DFT results

r2SCAN+rVV10 gives the band of the symmetric Si-O stretch of O bonded to C and Si (mixed with the symmetric Si-O stretch of O bonded to two Si; one mode per cell) at the reacting site after the step O-H* + SiPh(OMe)3 → O-SiPh(OMe)2* + MeOH on amorphous SiO₂ surface carrying 4.1 × 10¹⁴ OH/cm² (cell area 1.5 nm²) (remark: not checked against measurements; one small patch, and a learned potential made the glass; the product may have lower forms) an out-of-plane IR intensity per cell of 0.4 km/mol.
ωB97M-V/C-PCM//B3LYP-D4 predicts that HF₂⁻-induced splitting of TaO(OH)₂-OTaO(OH)₂ (Ta₂O₅ model cluster) at its Ta–O bond under aqueous conditions (explicit solvation by 4 further H2O, 1 mol dm⁻³ etchant, mechanism in which the metal first coordinates the new ligand) (remark: this method missed its lab check; includes the metal's uptake of water; the metal may hold too few waters; forms with a further bridge, which can be much lower, were left out) has a G(TS4) − G(separated reactants) for Ta-O cleavage at 25 °C of -148.2 kJ/mol and a free energy of the product complex with respect to the isolated reactants at 25 °C of -197.8 kJ/mol.
RPBE on rescaled r2SCAN geometries predicts that the C-H interstitial pair in ruthenium metal (P6₃/mmc, hexagonal) (supercell of 96 sites, pair distance 3.49 Å, 1 shared host neighbour, C with 6 and H with 6 neighbouring Ru) (remark: not checked against measurements) has a binding energy (positive for attraction) of -0.030 eV.
r²SCAN gives a-In-Hf-Zn-O (In:Hf:Zn = 3:1:2) containing an H_i defect (remark: a learned potential made the glass; not checked against measurements; the RPA puts such levels lower in energy) a sample-to-sample spread (1σ) in the +1/-1 transition level, with each charge at its most stable site and only the hydride form at charge -1 of 0.13 eV.